{"formula": "an As dangling bond (backed by three Ga) with added F near the interface of HfO2 on GaAs(110)", "case": "1.1 Å into the GaAs from interface 2, the lower (110) face of GaAs against HfO2", "xc": "r2SCAN meta-GGA", "remark": "one site in one model; one charge is only metastable; a lower structure may be missing; the passivant also bonds to other atoms; the passivant doesn't stay bonded at the defect; the defect moves or rebonds away from this site; a nearby site is lower; a lower state of another sort isn't counted; its depth differs with its charge; the same calculation in HSE06 missed its lab check", "0/-1 CTL relative to the GaAs VBM [eV]": -1.87}